compound; theory; E_bind [meV Å⁻²]; d_interlayer [angstrom]; interface dipole potential step [eV]
monolayer TeO2 stacked on monolayer ZrNBr; r2SCAN+rVV10; 14.1; 3.14; 0.0258